Calculated properties

formula	space group	case	method	nearest-neighbor distance averaged over all atoms [Å]	vertical distance between the top and bottom atoms [Å]	length of lattice vector a [Å]
LiTa₂S₄	P-3m1	two-dimensional crystal, 1 layer	PBE+D3(BJ)	2.474	9.463	3.321